DFT results

Ca<sub>2</sub>AgO<sub>6</sub>At (space group R3, no. 146), Vac<sub>Ag</sub><sup>×</sup> defect, 40-atom simulation cell by PBEsol (remark: doubtful) -> M<sub>tot</sub> per cell 0.313 μB, maximum spin magnetic moment on a single atom 0.045 μB
Nb5GaSn2 (space group C2/c) by rev-vdW-DF2 (remark: doubtful: it includes the strain energy of another functional's geometry) -> E<sub>f</sub> -0.15 eV per atom
Y<sub>3</sub>ZnGa<sub>3</sub>Ge<sub>2</sub> (space group P31m, no. 157), Vac<sub>Y</sub><sup>×</sup> defect, 27-atom simulation cell, with respect to the elemental phases by HSE06 (remark: doubtful: it includes the strain energy of another functional's geometry) -> formation energy 2.50 eV
Ruddlesden-Popper Sr<sub>3</sub>Mn<sub>2</sub>O<sub>7</sub> by r2SCAN+rVV10 (remark: not the ground state) -> computed E<sub>LUMO</sub> − E<sub>HOMO</sub> 0.128 eV
RbAg<sub>3</sub>Br<sub>6</sub> (space group P1, no. 1), Vac<sub>Ag</sub><sup>×</sup> defect (site 1 of 3), 30-atom simulation cell, with respect to the elemental phases by LDA (remark: doubtful: it includes the strain energy of another functional's geometry) -> formation energy 1.22 eV
Sr<sub>2</sub>Pt<sub>4</sub>AlGe<sub>3</sub> (space group P-4m2, no. 115) by r2SCAN -> lattice constant a 4.358 Å, c 10.32 Å
Ag<sub>2</sub>Cu<sub>3</sub>, (101) film, t ≈ 8 Å, outermost Ag atoms replaced with Ir by HSE12 -> computed energy band gap 0.00 eV
scrutinyite (PbO<sub>2</sub>) by r2SCAN -> modulus of rigidity (Hill average) 45.57 GPa, Young's modulus (Voigt–Reuss–Hill average) 121.9 GPa, Voigt-Reuss-Hill Poisson ratio ν<sub>VRH</sub> 0.337, longitudinal sound speed in the polycrystalline material 4.394 km s⁻¹, isotropic aggregate V<sub>S</sub> 2.178 km s⁻¹, Debye temperature from elastic constants 303.5 K
CuSe<sub>2</sub> (space group P6<sub>3</sub>/mmc, no. 194) by HSE06 -> computed energy band gap 0.00 eV; vs measured: CuSe2 (phase not stated): band gap 0 eV (a metal, no gap)
ZrAg<sub>2</sub>In (space group Fm-3m, no. 225), (1 1 0) slab, d<sub>slab</sub> = 7.1 Å by PBEsol -> DOS near E<sub>F</sub> (about ±0.2 eV) 0.712 states/eV per atom
Cd5Zn3Se2Te6 (space group R3m), neutral Cd vacancy (site 4 of 5), 48-atom cell, from the pure elements by r2SCAN -> formation energy 2.62 eV
Ti<sub>3</sub>GeO<sub>8</sub> (space group P2, no. 3), Ge<sub>Ti</sub><sup>×</sup> defect (site 1 of 3), 24-atom simulation cell, with respect to the elemental phases by PBEsol -> formation energy 4.28 eV
V7Pd (space group Im-3m) by HISS -> computed energy band gap 0.00 eV
LuNiIn<sub>2</sub> (space group Cmcm, no. 63) by MACE-MPA-0 (machine-learned potential) -> Debye temperature from elastic constants 218.7 K
SrZn<sub>3</sub> (space group C2/m, no. 12), (1 0 0) slab, d<sub>slab</sub> = 6.1 Å by BEEF-vdW -> electron work function 2.84 eV
Ga<sub>6</sub>AlBAs<sub>8</sub> (space group Pm, no. 6), Al<sub>Ga</sub><sup>×</sup> defect (site 5 of 6), 64-atom simulation cell by r2SCAN -> mean outward displacement of first-shell atoms from the defect site -0.001 Å, largest displacement of a host atom 0.004 Å